{"compound": "YFe4As2", "space_group": "P4_2/mnm, No. 136", "method": "r²SCAN", "remark": "doubtful", "stiffness matrix element C44 [GPa]": 5.96, "Poisson's ratio from the Hill-averaged bulk and shear moduli": 0.417, "isotropic aggregate VP [km s⁻¹]": 4.631, "polycrystalline transverse sound velocity [km s⁻¹]": 1.746, "θD^el [K]": 238.0}
{"compound": "VCr2CoRh4", "space_group": "I4/mmm, No. 139", "method": "SevenNet-0 (machine-learned potential)", "stiffness matrix element C44 [GPa]": 83.31, "highest Γ-point phonon frequency of the simulation cell [cm^-1]": 239.2, "ΔH_mix relative to VCr2Rh5 (I4/mmm) and VCr2Co5 (I4/mmm) [meV per atom]": 40.60, "Poisson's ratio from the Hill-averaged bulk and shear moduli": 0.400, "isotropic aggregate VP [km s⁻¹]": 5.305, "polycrystalline transverse sound velocity [km s⁻¹]": 2.162}